Calculated properties

We ran rev-vdW-DF2 on the step in which adsorbed CCHCCHO and adsorbed O react to give adsorbed CCHCCO and adsorbed OH on Ru(10-15) (remark: a much lower path may exist) and found that its C-H distance in the transition state (breaking bond) is 1.42 Å, its H-O distance in the transition state (forming bond) is 1.29 Å, its magnitude of the transition state's imaginary frequency (rigid slab) is 1431 cm-1, its net Bader charge on the adsorbate in the transition state is -1.69 e and its zero-point correction to the forward barrier is -0.17 eV.